Computed values

trigonal Be5CdS5Se (space group P3m1, no. 156) | DFT-PBEsol | Debye temperature from elastic constants 490.7 K
monoclinic B4N3P (space group Cm, no. 8) | PET-MAD-S 1.6+D3(BJ) (machine-learned potential) | Debye temperature from elastic constants 1485 K
CsLiCdO2 (space group C2/m) | DFT-PBEsol | Debye temperature from elastic constants 207.2 K
orthorhombic As4In6PSb (space group Pmm2, no. 25) | DFT (r2SCAN) | Debye temperature from elastic constants 243.9 K
orthorhombic AsGa2In2N3 (space group Pmm2, no. 25) | PET-OMat-S (machine-learned potential) | Debye temperature from elastic constants 362.7 K
MgHgSnPbP4 (space group I-4) | DFT-PBEsol | Debye temperature from elastic constants 243.4 K
LaPdGa2Si (space group Imm2) | DFT-PBEsol | Debye temperature from elastic constants 320.0 K
tetragonal AgScYZn (space group P4mm, no. 99) | DFT-PBEsol | Debye temperature from elastic constants 278.9 K